First-principles data

## Σ75 (7-51)[11-2] symmetric tilt grain boundary in fcc Al
r2SCAN results
shortest Al-Al distance: 2.63 Å